Simulation summary

Within r2SCAN+rVV10, a random alloy of Mg0.75Mn0.25Se (space group P63mc) is found to have an average magnitude of the local Mn spin moment (atomic spheres) of 4.30 Bohr magnetons.

A random alloy of MgV0.25Al1.75O4 (space group Fd-3m) was studied in r2SCAN+U, where its average magnitude of the local V spin moment (atomic spheres) equals 1.52 Bohr magnetons.

A substitutionally disordered alloy of (FexCr1−x)2O3 (x = 0.25) (space group R-3c) was studied in r2SCAN+U, where its average magnitude of the local Cr spin moment (atomic spheres) equals 2.40 Bohr magnetons, its average magnitude of the local Fe spin moment (atomic spheres) equals 3.92 Bohr magnetons and its average magnitude of the local O spin moment (atomic spheres) equals 0.05 Bohr magnetons.

A substitutionally disordered alloy of Lu2Ru0.5Sn1.5O7 (space group Fd-3m) was studied in r2SCAN, where its average magnitude of the local Ru spin moment (atomic spheres) equals 1.23 Bohr magnetons.

A substitutionally disordered alloy of ZnxNi1−xO (x = 0.875) (space group P63mc) was studied in r2SCAN, where its average magnitude of the local Ni spin moment (atomic spheres) equals 1.59 Bohr magnetons.

A random alloy of Mg0.75Cu0.25WO4 (space group P2/c) was studied in r2SCAN, where its average magnitude of the local Cu spin moment (atomic spheres) equals 0.70 Bohr magnetons.